Relaxed structures from a DFT study of Cu at the Σ5 (310)[001] symmetric tilt grain boundary in fcc Ir

They can include metastable forms and reference structures, such as a clean host or a free molecule. Learned potentials proposed many of the starting structures, and made any amorphous part.

A bicrystal and its third vector (CuIr175), relaxed in r2SCAN:
176
Lattice="7.69 6.0794 0.002 -7.69 6.0794 0.0022 -0.0003 0.0095 27.5446" pbc="T T T"
Ir -0.963 2.521 0.589
Ir 2.881 2.524 0.591
Ir -0.963 8.6 0.59
Ir 2.883 8.603 0.591
Ir -6.731 6.668 1.094
Ir -2.886 6.668 1.087
Ir 0.96 6.668 1.087
Ir 4.805 6.668 1.092
Ir -4.809 4.862 1.808
Ir -0.963 4.86 1.806
Ir 2.884 4.862 1.81
Ir -0.963 10.94 1.81
Ir -2.885 3.012 2.315
Ir 0.959 3.012 2.317
Ir -2.885 9.092 2.312
Ir 0.959 9.092 2.312
Ir -0.963 1.214 2.918
Ir -4.807 7.298 2.916
Ir -0.963 7.296 2.913
Ir 2.881 7.298 2.914
Ir -6.73 5.443 3.536
Ir -2.885 5.444 3.536
Ir 0.959 5.444 3.538
Ir 4.804 5.443 3.536
Ir -0.963 3.632 4.184
Ir 2.882 3.632 4.186
Ir -0.963 9.712 4.185
Ir 2.883 9.712 4.186
Ir 0.96 1.82 4.755
Ir -2.884 7.9 4.753
Ir 0.958 7.9 4.753
Ir 4.805 7.899 4.755
Ir -4.806 6.068 5.354
Ir -0.963 6.069 5.356
Ir 2.881 6.068 5.356
Ir 6.727 6.064 5.366
Ir -2.886 4.255 5.972
Ir 0.961 4.255 5.974
Ir 4.804 4.256 5.971
Ir 0.96 10.336 5.973
Ir -0.963 2.409 6.603
Ir 2.887 2.413 6.603
Ir -0.963 8.491 6.606
Ir 2.877 8.493 6.603
Ir -6.719 6.702 7.18
Ir -2.884 6.696 7.171
Ir 0.958 6.696 7.171
Ir 4.794 6.702 7.178
Ir -4.811 4.852 7.799
Ir -0.963 4.851 7.797
Ir 2.886 4.852 7.801
Ir -0.963 10.937 7.793
Ir -2.887 3.039 8.41
Ir 0.962 3.039 8.412
Ir -2.879 9.122 8.423
Ir 0.953 9.122 8.423
Ir -0.963 1.213 9.026
Ir -4.8 7.29 9.026
Ir -0.963 7.293 9.035
Ir 2.875 7.29 9.023
Ir -6.734 5.474 9.589
Ir -2.885 5.476 9.586
Ir 0.959 5.476 9.588
Ir 4.808 5.474 9.589
Ir -0.963 3.651 10.23
Ir 2.883 3.665 10.232
Ir 2.882 9.744 10.232
Ir -0.963 9.752 10.252
Ir 0.961 1.807 10.858
Ir -2.871 7.886 10.867
Ir 0.946 7.885 10.867
Ir 4.804 7.886 10.858
Ir -0.962 6.063 11.432
Ir -4.804 6.091 11.467
Ir 2.879 6.091 11.464
Ir 6.728 6.082 11.466
Ir -2.883 4.245 11.956
Ir 0.957 4.245 11.958
Ir 4.786 4.248 11.971
Ir 0.979 10.327 11.973
Ir -0.962 2.443 12.688
Ir 2.893 2.434 12.679
Ir 2.872 8.513 12.679
Cu -0.963 8.535 12.768
Ir -6.725 6.595 13.187
Ir -2.878 6.591 13.176
Ir 0.953 6.591 13.176
Ir 4.799 6.594 13.185
Ir -2.885 3.569 14.359
Ir 0.958 3.569 14.361
Ir -2.908 9.652 14.353
Ir 0.982 9.652 14.353
Ir -0.963 5.511 14.845
Ir 6.727 5.499 14.848
Ir -4.807 5.504 14.859
Ir 2.88 5.503 14.861
Ir 0.957 1.231 15.58
Ir -2.886 7.312 15.566
Ir 0.96 7.312 15.566
Ir 4.807 7.311 15.58
Ir -0.963 3.082 16.083
Ir 2.872 3.078 16.091
Ir -0.963 9.164 16.055
Ir 2.891 9.157 16.091
Ir -2.883 4.88 16.681
Ir 0.957 4.88 16.683
Ir 4.802 4.876 16.68
Ir 0.961 10.955 16.682
Ir -4.807 6.73 17.308
Ir -0.963 6.732 17.3
Ir 2.881 6.73 17.306
Ir 6.727 6.729 17.31
Ir -2.883 8.54 17.947
Ir 0.957 8.54 17.947
Ir -2.887 2.463 17.953
Ir 0.961 2.463 17.955
Ir -4.808 4.275 18.52
Ir -0.963 4.274 18.52
Ir 2.882 4.275 18.522
Ir -0.963 10.354 18.518
Ir -6.731 6.106 19.129
Ir -2.884 6.107 19.124
Ir 0.958 6.107 19.124
Ir 4.804 6.106 19.127
Ir -0.963 1.839 19.739
Ir -4.806 7.919 19.744
Ir -0.963 7.92 19.738
Ir 2.88 7.919 19.742
Ir -2.886 3.683 20.371
Ir 0.959 3.683 20.373
Ir -2.887 9.763 20.37
Ir 0.96 9.763 20.37
Ir -4.807 5.477 20.938
Ir -0.963 5.478 20.937
Ir 2.88 5.477 20.94
Ir 6.727 5.477 20.936
Ir 0.961 1.241 21.569
Ir -2.885 7.321 21.568
Ir 0.958 7.321 21.568
Ir 4.802 7.32 21.569
Ir -0.963 3.054 22.183
Ir 2.882 3.054 22.184
Ir -0.963 9.133 22.184
Ir 2.881 9.133 22.184
Ir -2.885 4.885 22.788
Ir 0.959 4.885 22.79
Ir 4.804 4.885 22.787
Ir 0.959 10.965 22.789
Ir -4.808 6.698 23.36
Ir -0.963 6.698 23.357
Ir 2.881 6.698 23.358
Ir 6.727 6.697 23.355
Ir -2.886 2.429 24.003
Ir 0.959 2.429 24.005
Ir -2.886 8.509 24.005
Ir 0.959 8.509 24.005
Ir -4.808 4.282 24.626
Ir -0.964 4.283 24.627
Ir 2.881 4.282 24.628
Ir -0.964 10.362 24.629
Ir -6.731 6.077 25.226
Ir -2.887 6.078 25.227
Ir 0.96 6.078 25.229
Ir 4.804 6.077 25.226
Ir -0.963 1.848 25.73
Ir -4.808 7.926 25.736
Ir -0.964 7.926 25.732
Ir 2.881 7.926 25.734
Ir -2.886 3.653 26.454
Ir 0.959 3.653 26.457
Ir -2.885 9.732 26.456
Ir 0.958 9.732 26.456
Ir -0.964 5.587 26.95
Ir -4.81 5.586 26.95
Ir 2.882 5.586 26.952
Ir 6.726 5.588 26.95

A bicrystal and its third vector (CuIr43), relaxed in r2SCAN:
44
Lattice="3.845 0 0 0 6.0794 0.0044 0.0003 0.02 27.5026" pbc="T T T"
Ir 2.883 2.517 0.593
Ir 0.96 0.583 1.094
Ir 2.883 4.855 1.811
Ir 0.961 3.007 2.318
Ir 2.883 1.211 2.916
Ir 0.961 5.439 3.539
Ir 2.883 3.627 4.188
Ir 0.961 1.814 4.761
Ir 2.883 6.062 5.363
Ir 0.961 4.252 5.972
Ir 2.884 2.406 6.605
Ir 0.961 0.617 7.186
Ir 2.884 4.845 7.791
Ir 0.961 3.033 8.416
Ir 2.884 1.215 9.044
Ir 0.961 5.463 9.592
Ir 2.884 3.645 10.239
Ir 0.961 1.78 10.85
Ir 2.884 6.026 11.445
Ir 0.961 4.233 11.977
Cu 2.884 2.433 12.731
Ir 0.961 0.532 13.162
Ir 0.961 3.598 14.318
Ir 2.884 5.529 14.81
Ir 0.961 1.262 15.526
Ir 2.884 3.105 16.043
Ir 0.961 4.912 16.643
Ir 2.884 0.681 17.268
Ir 0.961 2.494 17.909
Ir 2.884 4.309 18.486
Ir 0.961 0.06 19.086
Ir 2.884 1.875 19.701
Ir 0.961 3.717 20.334
Ir 2.883 5.513 20.902
Ir 0.961 1.276 21.53
Ir 2.883 3.091 22.146
Ir 0.961 4.92 22.75
Ir 2.883 0.655 23.32
Ir 0.961 2.465 23.966
Ir 2.883 4.318 24.593
Ir 0.961 0.034 25.184
Ir 2.883 1.882 25.693
Ir 0.961 3.687 26.421
Ir 2.883 5.622 26.913
